DFT results

With PBE+D3(BJ), we obtain for a two-dimensional structure of AlCl₃ in C2/m, no. 12 (thickness of 2 layers) a VBM depth below vacuum of 7.83 eV.
Calculations on the (010) face of Cd₄SSeTe₂ in Cm, no. 8 (4.4 Å thick film) with DFT-PBE yield a VBM depth below vacuum of 5.59 eV.
Calculations on the (11-20) face of AlGa₃As₄ in P3m1, no. 156 (10.0 Å thick film) with DFT (LDA) yield a VBM depth below vacuum of 5.31 eV.
Experimentally, the (110) surface of InSb (F-43m) has an ionisation energy of 4.84 eV (single crystal, (110) face, 1x1 surface). Calculations on the (110) face of InSb-I (7.0 Å thick film) with DFT (r2SCAN) yield a VBM depth below vacuum of 4.81 eV.
Calculations on a (110) thin film of InAs (~13 Å thick, outermost As replaced by P) with DFT (LDA) yield a VBM depth below vacuum of 5.15 eV.
With DFT-PBE, we obtain for the (11-20) face of HgCdSSe in R3m, no. 160 (4.3 Å thick film) a VBM depth below vacuum of 5.69 eV.
With DFT (LDA), we obtain for the (010) face of Zn₂MgS₃ in Cc, no. 9 (11.5 Å thick film) a VBM depth below vacuum of 6.22 eV.
With DFT-PBE, we obtain for the (010) face of NbTaO₅ in P2₁/m, no. 11 (3.8 Å thick film) a VBM depth below vacuum of 6.73 eV.
Calculations on the (100) face of ZrHfO₄ in Pmmn, no. 59 (7.1 Å thick film) with HSE06@PBE yield a VBM depth below vacuum of 7.01 eV.
With DFT-PBE, we obtain for the (11-20) face of ferroelectric TaLiO₃ (5.1 Å thick film) a VBM depth below vacuum of 6.42 eV.
Calculations on a (11-20) thin film of AlGaP₂ (approximately 8 Å thick, {110} in cubic notation) with DFT-PBE yield a VBM depth below vacuum of 5.57 eV.
With DFT (LDA), we obtain for a two-dimensional structure of Sc₂Ge₂S₅ in P-3m1, no. 164 (1L) a VBM depth below vacuum of 6.09 eV.
With DFT-PBEsol, we obtain for the (110) face of NaCl-type SrO (3.6 Å thick film) a VBM depth below vacuum of 3.20 eV.
Calculations on a sheet of In5GaSe5S in Cm (1 layer) with DFT (LDA) (remark: doubtful) yield a VBM depth below vacuum of 6.01 eV.
Calculations on the (0001) face of phenacite-type Ge₃N₄ (4.7 Å thick film) with HSE06@PBE yield a VBM depth below vacuum of 6.93 eV.
With HSE06@PBE, we obtain for a two-dimensional structure of Janus SnSSe in P3m1, no. 156 (1L) (remark: doubtful) a VBM depth below vacuum of 6.77 eV.